Computed values

crystal; case; functional; remark; result
IrCl(CO)₃* dissociation into IrCl(CO)₂* and CO* on Ir(111) with 3.9 preadsorbed C₂H₅ per nm²; 1.03 nm² cell; harmonic transition-state theory on optB88-vdW//rev-vdW-DF2; "the same calculation in rev-vdW-DF2 missed its lab check on clean surfaces' barriers; the layer rearranges into a higher form than its reference, and a lower one may exist; an adsorbed state may be short-lived; it may split as it lands; may be too fast, as any rise to the separated fragments isn't counted"; "log10 of the rate constant of the forward reaction in s⁻¹ at 200 °C 8.8; log10 of the rate constant of the forward reaction in s⁻¹ at 300 °C 9.5; log10 of the rate constant of the forward reaction in s⁻¹ at 400 °C 9.9"
the reaction CH3OH* → CH3O* + H* on Ru(0001) precovered with 2.9 tmm per nm²; 1.02 nm² cell, tmm: trimethylenemethane; harmonic transition-state theory on rev-vdW-DF2; this method missed its lab check on clean surfaces' barriers; "log10 of the rate constant of the forward reaction in s⁻¹ at 200 °C 3.8; log10 of the rate constant of the forward reaction in s⁻¹ at 300 °C 5.0; log10 of the rate constant of the forward reaction in s⁻¹ at 400 °C 5.8; log10 of the backward rate constant in site⁻¹ s⁻¹ at 300 °C and unit coverages 2.0; base-10 logarithm of the reaction probability per incident gas molecule at 300 °C, if not blocked by the layer -7.9"
CH₃C(CH₃)NCHCHN* → CH₃C(CH₂)NCHCHN* + H* on the Al-terminated NiAl(100) surface; -; harmonic transition-state theory on r2SCAN+rVV10//rev-vdW-DF2; the same calculation in rev-vdW-DF2 missed its lab check on barriers; "log10 of the rate constant of the forward reaction in s⁻¹ at 200 °C 2.4; log10 of the rate constant of the forward reaction in s⁻¹ at 300 °C 4.4; log10 of the rate constant of the forward reaction in s⁻¹ at 400 °C 5.8; log10 of the backward rate constant in site⁻¹ s⁻¹ at 300 °C and unit coverages -1.0"
the reaction CH3CH2I* → CH3CHI* + H* on Mo(110) precovered with 1.7 PhEt per nm²; 1.75 nm² cell, PhEt: ethylbenzene; harmonic transition-state theory on rev-vdW-DF2; "this method missed its lab check on clean surfaces' barriers; the barrier may be far too high, as the path may not begin at the reactant's lowest pose; the layer rearranges into a higher form than its reference, and a lower one may exist; the search may have missed a lower arrangement of the layer; the path may rise further; only an estimate, as no saddle converged; further bonds break past the saddle"; "log10 of the rate constant of the forward reaction in s⁻¹ at 200 °C -4.7; log10 of the rate constant of the forward reaction in s⁻¹ at 300 °C -1.6; log10 of the rate constant of the forward reaction in s⁻¹ at 400 °C 0.6"